Computed values

When the aqueous conversion of [Co(C3H3O4)(H2O)5]²⁺ (octahedral, singlet, ligand bound by 1 carboxyl O, protonated at carboxyl O) to [Co(C3H3O4)(H2O)4]²⁺ (octahedral, singlet, ligand bound by 2 carboxyl O, protonated at carboxyl O) (balanced by liquid water; ligand, in any protonation state: malonate) is calculated with ωB97M-V/SMD//B3LYP-D4 with no outer waters (remark: not checked against measurements), the standard free energy change ΔG° at 25 °C is 1.0 kJ/mol.